Simulation summary

- NiIn2TiO6 in #146: r²SCAN+U second-order elastic constant C11 315 GPa, second-order elastic constant C12 158 GPa, second-order elastic constant C13 114 GPa, second-order elastic constant C33 231 GPa, second-order elastic constant C44 72.1 GPa, second-order elastic constant C14 10.1 GPa
- Zr6Pt7Ga16 in Fm-3m: r2SCAN shear modulus 53.3 GPa, modulus of elasticity 141 GPa, ν 0.33, theoretical density 10.5 g cm⁻³, modulus of hydrostatic compression 135 GPa, universal anisotropic index 0.02
- Mg2FeIrO6 in #146: r²SCAN+U V/N 10.3 A^3/atom
- Cr8O21 in P-1: r²SCAN+U m*h,b 9.7 m₀